Simulation summary

At the r²SCAN level, SrAgP (P63/mmc) shows a net magnetic moment μ of 0.0 μB/atom. According to r²SCAN, perovskite VKF3 has a net magnetic moment μ of 0.0 μB/atom. According to r²SCAN+rVV10, cubic ordered InSb0.25As0.75 (P-43m, #215) has a net magnetic moment μ of 0.0 μB/atom. At the r²SCAN+rVV10 level, NiAs-type BeTe shows a net magnetic moment μ of 0.0 μB/atom. At the r²SCAN level, monoclinic BiPb3Ba4O12 (P2/m, #10) shows a net magnetic moment μ of 0.0 μB/atom. According to r²SCAN+rVV10, RbNaTa2O6 (Fm-3m) has a net magnetic moment μ of 0.0 μB/atom. According to optB86b-vdW, monoclinic Ac2C2I (C2/c, #15) has a net magnetic moment μ of 0.0 μB/atom. According to r²SCAN, orthorhombic SnIn2O4 (Ama2, #40) has a net magnetic moment μ of 0.0 μB/atom.